First-principles data

1. Ni8YLa3 (R3m): r²SCAN states at the Fermi level 0.48 per eV per atom
2. In3YSr2 (Cmmm): r²SCAN states at the Fermi level 0.49 per eV per atom
3. ZnRh4Sc5 (P4/mmm): r²SCAN states at the Fermi level 0.34 per eV per atom
4. Cu2PS4 (I-42m): r²SCAN states at the Fermi level 0.69 per eV per atom
5. Mn7Ca2P4 (Pmn21): r²SCAN states at the Fermi level 0.68 per eV per atom
6. Pt2RhCa2 (Immm): r²SCAN states at the Fermi level 0.33 per eV per atom
7. Cu6AlSi (P4/mmm): r²SCAN states at the Fermi level 0.27 per eV per atom
8. Sn4TiMg (I4/mcm): r²SCAN states at the Fermi level 0.61 per eV per atom
9. Sc5NS4 (I4/m): r²SCAN states at the Fermi level 0.49 per eV per atom
10. Pt3Mo5 (Cmmm): r²SCAN states at the Fermi level 0.66 per eV per atom
11. Ga3Ru4Ge (Pmmm): r²SCAN states at the Fermi level 0.77 per eV per atom
12. Ag3Y3La2 (Immm): r²SCAN states at the Fermi level 1.17 per eV per atom
13. Ti3ZnN (Cmcm): r²SCAN states at the Fermi level 0.66 per eV per atom
14. BiPtBa2N (P4/mmm): r2SCAN+rVV10 states at the Fermi level 0.26 per eV per atom
15. GaMgY (P-62m): r²SCAN states at the Fermi level 0.11 per eV per atom
16. CoIr2 (I4/mmm): r²SCAN states at the Fermi level 0.98 per eV per atom